{"formula": "ordered CuSe₀.₅S₀.₅", "sg": "#122", "xc": "DFT (r2SCAN)", "formation energy from the elements [eV atom⁻¹]": -0.23}
{"formula": "Ti3Ir2Pt", "sg": "P4/mmm", "xc": "DFT (r2SCAN)", "N(EF) including spin-orbit coupling [per eV per atom]": 0.72, "SOC-corrected cohesive energy [eV atom⁻¹]": 6.25}
{"formula": "HfTi₂Sn", "sg": "#123", "case": "119Sn Mössbauer spectrum", "xc": "DFT (r2SCAN)", "δ(Sn) relative to CaSnO₃ or SnO₂ [mm/s]": 1.46, "Mössbauer quadrupole splitting of tin [mm/s]": -0.18, "electric field gradient Vzz at Sn [×10²¹ V/m²]": 2.18, "EFG asymmetry parameter η at the Sn site": 0.00}
{"formula": "Pb₂CuO₂Cl₂", "sg": "#139", "xc": "hybrid DFT (HSE06)", "magnitude of the largest Cu magnetic moment within atomic spheres [μB]": 0.69}